Computed values

* C6H3B3F9K3(010) surface [P-1], F-terminated, with KHF beneath: r2SCAN+rVV10 vertical relaxation of surface fluorine (negative towards the centre of the slab) -0.14 Å